Simulation summary

Calculations on Hf2ZrS2Te2Se2 (C2/m) with PET-MAD-S 1.6 (machine-learned potential) (remark: doubtful: it includes the strain energy of another functional's geometry) yield an energy of mixing ΔE_mix (reference states: Hf2ZrS2Se4 and Hf2ZrS2Te4, both in space group C2/m) of -1.644 meV per atom.

With r²SCAN, we obtain for Zr2InN MAX phase (-0.75% (0001) biaxial strain) a mean atomic volume of 17.3 Å3/atom.